Simulation summary

[r2SCAN meta-GGA] BaSr3Ge2 in Pmc2_1, no. 26: me* along a = 0.11 m0, electron effective mass along c = 0.40 m0, electron effective mass along b = 0.57 m0
[r2SCAN+rVV10] BaPbIn2Br6 in R3, no. 146: electron effective mass in the ab plane = 1.8 m0, electron effective mass along c = 0.50 m0
[r2SCAN+rVV10] K3Bi2ScS6 in C2/m: me* along a = 0.41 m0, electron effective mass along b = 0.42 m0, me* (⊥ ab) = 23 m0
[r2SCAN meta-GGA] GeV4S8 in I-4m2, no. 119: electron effective mass in the ab plane = 0.90 m0, electron effective mass along c = 0.99 m0